Calculated properties

bilayer of SnSSe (S-Sn-Se from the bottom) on SnSSe (Se-Sn-S from the bottom) in AcB CaB stacking, stacking listed bottom to top, anions in uppercase / HSE06 on r2SCAN+rVV10 geometries (remark: not checked against measurements) / zone-center VBM energy with the top-side vacuum level set to zero -6.587 eV / layer 1 character of the valence-band maximum (bottom layer = 1) 5 % / layer 2 character of the valence-band maximum (bottom layer = 1) 95 % / M-point conduction-band minimum (CBM) measured from the upper-surface vacuum level -4.972 eV / proportion of the conduction-band-edge state localised in layer 1 from the bottom 62 % / proportion of the conduction-band-edge state localised in layer 2 from the bottom 38 %
inward transport of phosphorus atoms at the (100)-oriented rhodium surface, 1.7 P atoms/nm² coverage, out of the favoured surface site into the favoured site 2.15 to 4.3 Å below the surface / BEEF-vdW on rescaled rev-vdW-DF2 geometries (remark: not checked against measurements; the saddle leads to a state with a displaced host atom) / ZPE-uncorrected overall barrier 3.18 eV
clean rutile GeO2(110) slab, ordered monolayer of the alcohol C4H10O (R-OH → RO* + H*, R = butyl, H* on a surface anion), surface density 4.2 molecules per nm², 3 in each cell / optB88-vdW on rev-vdW-DF2 geometries (remark: this kind of calculation missed its lab check; sensitive to the slab's thickness; such changes were mostly too negative; protons moved, so the layer isn't quite the equation's product) / work function change upon coating (vacuum level shift, no band bending) -2.23 eV
bixbyite In2O3 [Ia-3], Ga replacing In paired with C replacing O, +3 charge state, spin-1/2, at the In site with 6 O neighbors at an average distance of 2.19 Å, near-C1 symmetry / DD-PBE0 on HSE06 geometries (remark: probably depends on the cell's size) / N↑ − N↓ summed over all C atoms 0.02 electrons / N↑ − N↓ summed over all Ga atoms 0.03 electrons / N↑ − N↓ summed over all In atoms 0.45 electrons / N↑ − N↓ summed over all O atoms 0.50 electrons
rhombohedral LaAlO3 [R-3c], La vacancy paired with Si replacing Al, lowest formation energy configuration for each q / HSE06 hybrid DFT (remark: rough, as the host's stress is far from linear; not checked against measurements) / relaxation volume (charge state -1, electron reservoir at the VBM) -6.2 Å³ / ΔV_rel (q = -1, E_F = E_C) -4.8 Å³
CO on clean 4H-SiC(11-20), molecular adsorbate, areal density 0.93 nm⁻² / r2SCAN+rVV10 / net Bader charge of the adsorbate -1.30 e / VL shift upon adsorption 0.14 eV
amorphous indium gallium zinc oxide with an atomic ratio of In:Ga:Zn = 1:1:4, O atom (bonded to 2 Ga and 2 Zn; to 2 Ga and 1 Zn without the defect; 3.27 Å from the defect) at an O vacancy (charge 0; the missing O was bonded to 2 Ga and 2 Zn; nearest metals Ga at 1.5 Å, Ga at 1.6 Å, Zn at 2.5 Å, Zn at 2.8 Å and Zn at 3.3 Å) / r2SCAN meta-GGA (remark: not checked against measurements; a learned potential made the glass; includes a lasting rearrangement of the glass; with the core hole its sign may differ) / initial-state O 1s core-level binding energy shift relative to the O average in the defect-free film 0.27 eV / change in the atom's initial-state O 1s binding energy on introducing the defect -0.10 eV
gas-phase oxidative addition IrCp + NH3 → IrH(NH2)Cp / CCSD(T)//ωB97X-D3(BJ) (remark: the same calculation in ωB97M-V missed its lab check on transition metals' reaction enthalpies; strong spin-orbit coupling is left out) / enthalpy change from reactants to products at 298 K -317.2 kJ mol⁻¹
cation-codoped polar orthorhombic ZrO2 containing Ba (6.25% of cation sites) and Nb (12.5% of cation sites), zero stress, one Zr26Nb4Ba2O64 special quasirandom structure (SQS) / r2SCAN meta-GGA (remark: not checked against measurements) / unit-cell edge length a 5.329 Å / lattice constant b 5.112 Å / cell parameter c 5.122 Å
β-phase Si3N4 (0001) surface functionalized with NH2 at 6.0 groups/nm² and NH at 6.0 groups/nm², etch step (*N)2(*NH)SiF + HF(g) + H2O(g) → (*N)2SiF2···*NH2 + H2O(g) (HF adding across the Si-N back bond (to *NH), with H2O as the proton's relay; biaxially strained by -2%), 1.44 nm² supercell / HSE06-D3(BJ)//r2SCAN+rVV10 with a CCSD(T) cluster correction (remark: not checked against measurements; other bonds change too) / energy of the separated products relative to the separated reactants 0.39 eV / adsorbed product complex energy with respect to the isolated reactants -0.01 eV / desorption energy of the gas-phase product 0.40 eV
reaction Al(N(CH3)2)3* → Al(N(CH3)2)2* + N(CH3)2* on Al-terminated θ-CuAl2(001) precovered with 2.2 hfac per nm², 1.83 nm² cell, hfac: hexafluoroacetylacetonate / rev-vdW-DF2 (remark: this method missed its lab check on clean surfaces' barriers; the layer has a lower arrangement that the search missed; the surface itself rearranges; the layer rearranges into a higher form than its reference, and a lower one may exist; the search may have missed a lower arrangement of the layer; it binds differently on the clean surface) / coverage-induced shift of the transition-state energy from its clean-surface value, both relative to the gas phase 2.13 eV
rearranged form of fluorinated wurtzite ZnO(10-10), with F, recoil ejection of F from the surface, outward normal impulse on an outermost fluorine atom bound to the surface via 2 zinc neighbors, 1.34 nm² simulation cell at 0 K / r2SCAN molecular dynamics (remark: not checked against measurements) / E_th for recoil ejection 5.73 eV / threshold recoil energy normalized to the frozen-atom removal energy 1.03
a-SiO2 (4.1 OH/nm²), band of the Mo-Cl stretch of Cl bonded to Mo (one mode per cell) at the reacting site after the step O-H* + O-MoCl4* → (O)2MoCl3* + HCl (earlier: MoCl5 binds at O-H and loses Cl as HCl), 1.5 nm² supercell / DFT (PBEsol) (remark: one small patch, and a learned potential made the glass; another conformer than in r2SCAN+rVV10; the product may have lower forms) / bond length averaged over the stretching bonds 2.282 Å
the reaction RuOF4* → RuOF3* + F* on Ru(0001) precovered with 7.9 NH per nm², 1.02 nm² cell / rev-vdW-DF2 (remark: this method missed its lab check on clean surfaces' barriers; the layer rearranges into a higher form than its reference, and a lower one may exist; the barrier may be too high, as the path starts above the reactants' lowest state) / activation barrier relative to the adsorbed reactant 0.81 eV
TiN(001)/m-ZrO2(010)/TiN(001) stack, added O atom (bonded to 5 Ti at 2.09 to 2.33 Å; in the electrode's outer plane) at O on N's site (in the electrode's outer plane) in a stack / r2SCAN ΔSCF (remark: atoms' shifts narrowly missed their lab check; one small model of the interface; the stack has a lower, rebuilt form; the stack's own moments are left out; the oxide's binding energies are probably too high) / O 1s BE (vs. E_F, calibrated to one measured line) 530.71 eV
m-ZrO2, Y replacing Zr, charge 0, spin 1/2, about C1 symmetry, nucleus: O with 2 Zr at 2.17 to 2.19 Å and 1 Y at 2.37 Å, with the most spin / HSE06 hybrid DFT (remark: a lower, rearranged state exists) / p-projected spin magnetization within the atom's PAW sphere 0.654 electrons
GaAs, Ga vacancy paired with Te replacing As, charge 0, spin 1, about C3v symmetry, nucleus: As with 4 Ga at 2.45 to 2.48 Å, 4.12 Å from the atom with the most spin, mean of 6 alike / DD-PBE0 on HSE06 geometries (remark: the ground state is unsure; probably depends on the cell's size; the isotropic part lacks core polarization) / A_iso(⁷⁵As) 4.37 MHz / ⁷⁵As anisotropic HFCC (A∥ − A_iso)/2 8.50 MHz
Si, substitutional K atom, charge state 0, 1 unpaired spin, K displaced from the lattice site, defect density 1e20 cm⁻³ / HSE06 (partly with r2SCAN force constants) + T-matrix and Boltzmann transport (remark: the same calculation in r2SCAN missed its lab check; leaves out scattering by the defect's spin or reorientation; from a small supercell, whose images affect the defect strongly; rough, as an atom is too loosely held to be harmonic) / lattice thermal conductivity κ_L at 300 K in the mass-only approximation for defect scattering 162 W/m·K / κ_L (300 K, defect IFC perturbation only) 57.0 W/m·K
bromellite (BeO), In interstitial defect, in the most stable geometry along its diffusion pathway / HSE06 hybrid DFT (remark: a rival form or path lies close; not checked against measurements) / min eig(P_ij), elastic dipole tensor, q = +1, E_F − E_VBM = 0 (positive for expansion) 29.8 eV / intermediate principal value of the force dipole tensor (elastic dipole, positive for dilation of the crystal) in the +1 charge state, E_F at the valence band top 34.0 eV / elastic dipole tensor, max. principal value (q = +1, E_F at VBM, > 0 for expansion) 48.4 eV
Ni3Si [Pm-3m], diffusion of interstitial Br, in its equilibrium configuration Br kicks out a host Si atom and occupies its site / RPBE on rescaled r2SCAN geometries (remark: not checked against measurements; the small cell strains the interstitial, raising its energy; the small cell strains the saddle, raising its energy; reaching this path from the most stable site may cost more) / classical energy barrier to three-dimensional migration (no ZPE) 0.52 eV / 3D diffusion barrier with r2SCAN zero-point correction 0.52 eV
clean CoSi2(111) surface with Si–Co–Si trilayer termination, Cl atom (bonded to Si of the surface; one of 2 alike) of reacted NbCl5 (split into Cl3Nb (on Co and Si) and 2 × Cl (on Si)), adsorbed at a surface density of 0.91 × 10¹⁴ per cm² / RPBE ΔSCF on r2SCAN+rVV10 geometries (remark: its lab check passed, but had no case like this; other products may be lower) / Cl 2p3/2 binding energy (referenced to the Fermi level, calibrated to one measured line) 198.26 eV
HfO2 [Pca21], N replacing O paired with Al replacing Hf, charge +3, spin 1/2, on the O site with 3 Hf at a mean 2.10 Å, about C1 symmetry, nucleus: O with 1 N at 1.32 Å and 2 Hf at 2.16 to 2.52 Å, 1.32 Å from the atom with the most spin / r2SCAN on HSE06 geometries (remark: the electron may be partly the host's own) / nuclear quadrupole coupling constant of ¹⁷O -11.5 MHz / local spin population from Voronoi analysis 0.225 electrons
interstitial Ta in amorphous Si3N4, charge +2, Fermi level at the gap centre, ⟨lowest-energy site⟩ averaged over the simulation cells / r2SCAN meta-GGA (remark: not checked against measurements; a learned potential made the glass; the guest binds to a flaw of the glass in some cells) / solution energy with bulk tantalum as the reference state 2.12 eV / solution energy relative to a free Ta atom -5.80 eV
amorphous In-Ga-Zn oxide (In:Ga:Zn = 3:2:1), O atom (bonded to 2 In and 1 Ga at 1.86 to 2.13 Å), defect-free, quenched sample 7 / LAK on r2SCAN geometries (remark: such values missed their lab check; a learned potential made the glass) / C_Q(¹⁷O) 5.20 MHz